## In,Nb-codoped polar orthorhombic Hf0.5Zr0.5O2 (Pca2₁) with 12.5% In and 12.5% Nb on the cation sites, stress-free, one quasi-random Hf12Zr12In4Nb4O64 cell, single domain, axis 1 the long one and 3 along the polarization as counted from fluorite
LDA results
remark: not checked against measurements
e33: -1.78 C/m2
e31: -1.95 C/m2
e32: -1.64 C/m2
e15: -0.28 C/m2
e24: 0.74 C/m2

## wurtzite-structure Al0.67Sc0.33N with 16.7% of its cation sites occupied by Y, (0001) film at +1% biaxial strain, one quasi-random Al24Sc16Y8N48 cell, single domain
LDA results
remark: not checked against measurements
e33: 3.75 C/m2
e31: -0.90 C/m2
e15: -0.17 C/m2
e31,eff of a substrate-clamped thin film: -4.45 C/m2

## polar orthorhombic ZrO2 (space group 29) with cation-site Sc at 6.25% and compensating O vacancies on 1.56% of the O sublattice, (001) film at -1% biaxial strain, one quasi-random Zr30Sc2O63 cell, single domain, axis 1 the long one and 3 along the polarization as counted from fluorite
PBEsol results
remark: not checked against measurements
e33: -1.04 C/m2
e31: -0.83 C/m2
e32: -1.64 C/m2
e15: -0.10 C/m2
e24: 0.83 C/m2

## polar orthorhombic ZrO2 (space group 29) with cation-site Mg at 9.38% and compensating O vacancies on 4.69% of the O sublattice, stress-free, one quasi-random Zr29Mg3O61 cell, single domain, axis 1 the long one and 3 along the polarization as counted from fluorite
LDA results
remark: not checked against measurements; a more distorted form of the stress-free polar phase is lower; functionals disagree widely
e33: -0.07 C/m2

## polar orthorhombic ZrO2 (space group 29) with cation-site Ga at 6.25% and compensating O vacancies on 1.56% of the O sublattice, (001) film at -1% biaxial strain, one quasi-random Zr30Ga2O63 cell, single domain, axis 1 the long one and 3 along the polarization as counted from fluorite
PBEsol results
remark: not checked against measurements
e33: -0.76 C/m2
e31: -0.29 C/m2
e32: -1.80 C/m2
e15: -0.04 C/m2
e24: 1.09 C/m2

## calcium- and titanium-codoped wurtzite AlN, with 16.7% and 16.7% of cation sites occupied, respectively, (0001) film at 0% biaxial strain, one quasi-random Al32Ca8Ti8N48 cell, single domain
r2SCAN+rVV10 results
remark: not checked against measurements
e33: 1.49 C/m2
e31: -0.59 C/m2
e15: -0.29 C/m2
e31,eff of a substrate-clamped thin film: -1.29 C/m2

## wurtzite GaN with Zn on 25% of the cation sites and Nb on 12.5% of the cation sites, stress-free, one quasi-random Ga30Zn12Nb6N48 cell, single domain
LDA results
remark: not checked against measurements
e33: 1.20 C/m2
e31: -0.44 C/m2
e15: -0.24 C/m2
e31,eff of a substrate-clamped thin film: -0.89 C/m2

## polar orthorhombic ZrO2 (space group 29) with cation-site Ba at 6.25% and compensating O vacancies on 3.12% of the O sublattice, (111) film at -2% biaxial strain, one quasi-random Zr30Ba2O62 cell, single domain, axis 1 the long one and 3 along the polarization as counted from fluorite
PBEsol results
remark: not checked against measurements
e33: -2.93 C/m2
e31: -1.23 C/m2
e32: -3.15 C/m2
e15: -0.27 C/m2
e24: 0.61 C/m2

## Y,Ta-codoped polar orthorhombic ZrO2 (Pca2₁) with 6.25% Y and 6.25% Ta on the cation sites, (001) film at -2% biaxial strain, one quasi-random Zr28Y2Ta2O64 cell, single domain, axis 1 the long one and 3 along the polarization as counted from fluorite
r2SCAN results
remark: not checked against measurements
e33: -0.80 C/m2
e31: -1.03 C/m2
e32: -1.85 C/m2
e15: -0.06 C/m2
e24: 0.90 C/m2

## Al,Nb-codoped polar orthorhombic ZrO2 (Pca2₁) with 12.5% Al and 12.5% Nb on the cation sites, stress-free, one quasi-random Zr24Al4Nb4O64 cell, single domain, axis 1 the long one and 3 along the polarization as counted from fluorite
LDA results
remark: not checked against measurements
e33: -1.71 C/m2
e31: -2.22 C/m2
e32: -1.90 C/m2
e15: -0.22 C/m2
e24: 1.18 C/m2

## wurtzite AlN with La on 8.33% of the cation sites, with the dopants filling whole columns along c, stress-free, Al44La4N48 cell, single domain
r2SCAN results
remark: not checked against measurements
e33: 0.99 C/m2
e31: -0.48 C/m2
e15: -0.47 C/m2
e31,eff of a substrate-clamped thin film: -0.72 C/m2

## polar orthorhombic (Pca21) ZrO2 with N on 1.56% of the anion sites and F on 1.56% of the anion sites, stress-free, Zr32O62NF cell, single domain, axis 1 the long one and 3 along the polarization as counted from fluorite
r2SCAN results
remark: not checked against measurements
e33: -1.33 C/m2
e31: -1.86 C/m2
e32: -1.82 C/m2
e15: -0.31 C/m2
e24: 0.70 C/m2

## polar orthorhombic (Pca21) Hf0.5Zr0.5O2 with Ce on 12.5% of the cation sites, (111) film at +2% biaxial strain, one quasi-random Hf14Zr14Ce4O64 cell, single domain, axis 1 the long one and 3 along the polarization as counted from fluorite
r2SCAN results
remark: not checked against measurements
e33: -1.54 C/m2
e31: -2.98 C/m2
e32: -1.88 C/m2
e15: -0.47 C/m2
e24: 0.61 C/m2

## polar orthorhombic HfO2 (space group 29) with cation-site In at 12.5% and compensating O vacancies on 3.12% of the O sublattice, stress-free, one quasi-random Hf28In4O62 cell, single domain, axis 1 the long one and 3 along the polarization as counted from fluorite
HSE06 results
remark: not checked against measurements
e33: -1.15 C/m2
e31: -1.70 C/m2
e32: -1.14 C/m2
e15: -0.21 C/m2
e24: 0.51 C/m2

## polar orthorhombic (Pca21) Hf0.5Zr0.5O2 with Sn on 18.8% of the cation sites, stress-free, one quasi-random Hf13Zr13Sn6O64 cell, single domain, axis 1 the long one and 3 along the polarization as counted from fluorite
r2SCAN results
remark: not checked against measurements
e33: -2.49 C/m2
e31: -4.13 C/m2
e32: -2.28 C/m2
e15: -0.67 C/m2
e24: 0.37 C/m2

## calcium- and hafnium-codoped wurtzite GaN, with 16.7% and 16.7% of cation sites occupied, respectively, (0001) film at 0% biaxial strain, one quasi-random Ga32Ca8Hf8N48 cell, single domain
r2SCAN+rVV10 results
remark: not checked against measurements
e33: 1.42 C/m2
e31: -0.59 C/m2
e15: -0.30 C/m2
e31,eff of a substrate-clamped thin film: -1.31 C/m2

## AlN in the B4 (wurtzite) structure, (0001) film at +2% biaxial strain, single domain
r2SCAN results
remark: not checked against measurements
e33: 1.85 C/m2
e31: -0.47 C/m2
e15: -0.17 C/m2
e31,eff of a substrate-clamped thin film: -1.05 C/m2

## polar orthorhombic (Pca21) ZrO2 with Al on 6.25% of the cation sites and compensating vacancies on 1.56% of the O sites, (001) film at -2% biaxial strain, one quasi-random Zr30Al2O63 cell, single domain, axis 1 the long one and 3 along the polarization as counted from fluorite
r2SCAN+rVV10 results
remark: not checked against measurements; functionals disagree widely
e33: -0.73 C/m2

## wurtzite-structure GaN with 12.5% of its cation sites occupied by Sc, stress-free, one quasi-random Ga42Sc6N48 cell, single domain
PBEsol results
remark: not checked against measurements
e33: 1.04 C/m2
e31: -0.47 C/m2
e15: -0.28 C/m2
e31,eff of a substrate-clamped thin film: -0.82 C/m2

## polar orthorhombic Hf0.5Zr0.5O2 (space group 29) with cation-site La at 18.8% and compensating O vacancies on 4.69% of the O sublattice, stress-free, one quasi-random Hf13Zr13La6O61 cell, single domain, axis 1 the long one and 3 along the polarization as counted from fluorite
HSE06 results
remark: not checked against measurements; the polar phase is strongly distorted; functionals disagree widely
e33: -0.54 C/m2

## cation-deficient wurtzite Al0.75Sc0.25N with 6.25% of cation sites vacant to compensate Hf on 18.8% of cation sites, stress-free, one quasi-random Al24Sc12Hf9N48 cell, single domain
r2SCAN results
remark: not checked against measurements
e33: 3.99 C/m2
e31: -0.71 C/m2
e15: -0.03 C/m2
e31,eff of a substrate-clamped thin film: -3.91 C/m2

## polar orthorhombic ZrO2 (space group 29) with cation-site La at 6.25% and compensating O vacancies on 1.56% of the O sublattice, (111) film at -2% biaxial strain, one quasi-random Zr30La2O63 cell, single domain, axis 1 the long one and 3 along the polarization as counted from fluorite
LDA results
remark: not checked against measurements
e33: -2.29 C/m2
e31: -0.29 C/m2
e32: -2.18 C/m2
e15: 0.17 C/m2
e24: 0.84 C/m2

## wurtzite ZnO with Li on 4.17% of the cation sites and B on 4.17% of the cation sites, stress-free, one quasi-random Zn44Li2B2O48 cell, single domain
PBEsol results
remark: not checked against measurements
e33: 1.19 C/m2
e31: -0.61 C/m2
e15: -0.48 C/m2
e31,eff of a substrate-clamped thin film: -1.18 C/m2

## magnesium- and hafnium-codoped wurtzite AlN, with 16.7% and 16.7% of cation sites occupied, respectively, stress-free, one quasi-random Al32Mg8Hf8N48 cell, single domain
PBEsol results
remark: not checked against measurements
e33: 2.45 C/m2
e31: -0.70 C/m2
e15: -0.30 C/m2
e31,eff of a substrate-clamped thin film: -2.10 C/m2

## polar orthorhombic (Pca21) HfO2 with In on 12.5% of the cation sites and Nb on 12.5% of the cation sites, stress-free, one quasi-random Hf24In4Nb4O64 cell, single domain, axis 1 the long one and 3 along the polarization as counted from fluorite
r2SCAN results
remark: not checked against measurements
e33: -1.57 C/m2
e31: -2.89 C/m2
e32: -1.75 C/m2
e15: -0.47 C/m2
e24: 0.65 C/m2

## polar orthorhombic (Pca21) ZrO2 with Ce on 6.25% of the cation sites, (111) film at -2% biaxial strain, one quasi-random Zr30Ce2O64 cell, single domain, axis 1 the long one and 3 along the polarization as counted from fluorite
r2SCAN+rVV10 results
remark: not checked against measurements
e33: -2.30 C/m2
e31: -1.26 C/m2
e32: -2.07 C/m2
e15: -0.12 C/m2
e24: 0.78 C/m2

## polar orthorhombic ZrO2 (space group 29) with cation-site In at 12.5% and compensating O vacancies on 3.12% of the O sublattice, stress-free, one quasi-random Zr28In4O62 cell, single domain, axis 1 the long one and 3 along the polarization as counted from fluorite
LDA results
remark: not checked against measurements
e33: -1.41 C/m2
e31: -0.89 C/m2
e32: -1.38 C/m2
e15: -0.03 C/m2
e24: 0.72 C/m2

## polar orthorhombic (Pca21) ZrO2 with Si on 3.12% of the cation sites, stress-free, one quasi-random Zr31SiO64 cell, single domain, axis 1 the long one and 3 along the polarization as counted from fluorite
PBEsol results
remark: not checked against measurements
e33: -1.66 C/m2
e31: -1.85 C/m2
e32: -1.84 C/m2
e15: -0.37 C/m2
e24: 1.20 C/m2

## wurtzite Al0.67Sc0.33N with B on 8.33% of the cation sites, (0001) film at -1% biaxial strain, one quasi-random Al28Sc16B4N48 cell, single domain
r2SCAN results
remark: not checked against measurements
e33: 1.78 C/m2
e31: -0.74 C/m2
e15: -0.31 C/m2
e31,eff of a substrate-clamped thin film: -1.77 C/m2

## polar orthorhombic (Pca21) HfO2 with Ce on 6.25% of the cation sites, (001) film at +3% biaxial strain, one quasi-random Hf30Ce2O64 cell, single domain, axis 1 the long one and 3 along the polarization as counted from fluorite
r2SCAN results
remark: not checked against measurements
e33: -3.07 C/m2
e31: -5.69 C/m2
e32: -2.80 C/m2
e15: -1.01 C/m2
e24: 0.04 C/m2

## sodium- and aluminum-codoped wurtzite ZnO, with 16.7% and 16.7% of cation sites occupied, respectively, stress-free, one quasi-random Zn32Na8Al8O48 cell, single domain
HSE06 results
remark: not checked against measurements
e33: 0.94 C/m2
e31: -0.46 C/m2
e15: -0.37 C/m2
e31,eff of a substrate-clamped thin film: -0.93 C/m2

## w-AlN with 6.25% O on the anion sublattice and 2.08% compensating vacancies on the cation sublattice, (0001) film at -3% biaxial strain, Al47N45O3 cell, single domain
r2SCAN results
remark: not checked against measurements
e33: 0.96 C/m2
e31: -0.78 C/m2
e15: -0.52 C/m2
e31,eff of a substrate-clamped thin film: -1.00 C/m2